Computed values

H interstitial near the SiO2/GaN(1-100) interface, within amorphous SiO2, 2.1 Å off interface 1, attached to 1 O in charge state q = +1, to 1 Ga in charge state q = -1 by HISS (remark: one site in one model; a metastable level in HSE06; the H stays a proton, with its electrons on the stack's own atoms; the same calculation in HSE06 missed its lab check) → transition level above valence band of GaN (+1/0) 3.95 eV